CdZn3O4 (Cm), at 4 GPa by GGA-PBE -> d_max from Zn to its first coordination shell 2.036 Å, relative volume variation -3.182 %
MgZnO2 (C2/m, no. 12), at 2.5 GPa by r²SCAN -> d_max from Zn to its first coordination shell 2.125 Å, relative volume variation -1.351 %
MgZn3O4 (Cm, no. 8), at 5 GPa by GGA-PBEsol -> d_max from Zn to its first coordination shell 1.972 Å, relative volume variation -3.291 %
Mg3Zn5S8 (Pm, no. 6), +2% biaxial strain in the (100) plane by r²SCAN -> d_max from Zn to its first coordination shell 2.391 Å, strain along the (100) plane normal -1.746 %